Formula & Space group & Case & Functional & Vacuum work function [eV] \\
\hline
Ge$_{2}$Ta(11$\bar{2}$1) & No. 180 & - & r2SCAN & 4.37 \\
BaIr$_{3}$RuSc$_{4}$(001) & No. 129 & - & r2SCAN & 2.30 \\
K$_{2}$MgSn(0001) & No. 194 & - & r2SCAN & 1.48 \\
Mn$_{2}$RuV$_{5}$(312) & No. 123 & - & r2SCAN & 3.96 \\
Cs$_{2}$La$_{2}$S$_{3}$(0001) & No. 187 & - & r2SCAN+rVV10 & 1.99 \\
Ge$_{2}$Rh$_{2}$Tm$_{3}$(012) & No. 57 & - & r2SCAN & 3.75 \\
Sb$_{2}$TbY(01$\bar{1}$2) & No. 164 & - & r2SCAN+rVV10 & 3.89 \\
AlBeFe$_{4}$Ti$_{2}$(112) & No. 123 & - & r2SCAN & 4.24 \\
Au$_{2}$Rh$_{2}$Sc$_{3}$(110) & No. 139 & - & r2SCAN & 4.08 \\
BPd$_{6}$Y$_{2}$(21$\bar{3}$1) & No. 166 & - & r2SCAN & 4.32 \\
B$_{5}$SnZr$_{3}$(0001) & No. 164 & - & r2SCAN & 4.87 \\
CNb$_{3}$Si$_{3}$W$_{2}$(21$\bar{3}$0) & No. 193 & - & r2SCAN+rVV10 & 4.66 \\
LiN$_{3}$NbZr(100) & No. 63 & - & PBEsol & 3.19 \\
Hf3AlN & Cmcm & (130) surface & r2SCAN & 3.93 \\
NiRh2Bi6 & P21/c & (010) surface, no spin & r2SCAN & 4.32 \\
Pt$_{7}$Zn(110) & No. 225 & - & r2SCAN & 5.20 \\
Pd$_{4}$Sb(221) & No. 12 & - & r2SCAN & 4.81 \\
N$_{4}$NaTa$_{3}$(01$\bar{1}$1) & No. 164 & - & r2SCAN & 3.16 \\
Al$_{2}$CuFe(110) & No. 225 & - & r2SCAN & 4.65 \\
Cu$_{9}$O$_{24}$Ta$_{8}$(110) & No. 12 & - & r2SCAN & 3.56 \\
full-Heusler GeRu$_{2}$V(211) & - & - & r2SCAN+rVV10 & 4.38 \\
Al$_{3}$Lu$_{2}$Os(12$\bar{3}$2) & No. 166 & - & r2SCAN & 3.82 \\
GeSiZr$_{6}$(110) & No. 81 & - & r2SCAN & 3.36 \\
Ca2ThO3 & P63/mmc & (21-30) surface & r2SCAN & 2.45 \\
Al$_{2}$SiTa(111) & No. 139 & - & r2SCAN & 4.33 \\
LiPtZn$_{2}$(331) & No. 225 & - & r2SCAN+rVV10 & 3.98 \\
Ni$_{4}$ScSi(021) & No. 66 & treated as non-magnetic & r2SCAN & 4.22 \\
FeSiTa$_{4}$(001) & No. 124 & - & r2SCAN & 4.41 \\
CuGa$_{2}$Rh(111) & No. 67 & - & r2SCAN+rVV10 & 4.55 \\
Ba$_{4}$Cs$_{5}$Nb$_{4}$O$_{16}$(001) & No. 2 & - & r2SCAN+rVV10 & 1.87 \\
Al$_{2}$FeSi(21$\bar{3}$0) & No. 194 & treated as non-magnetic & r2SCAN & 4.48 \\
BeGaMg(210) & No. 62 & - & r2SCAN & 4.10 \\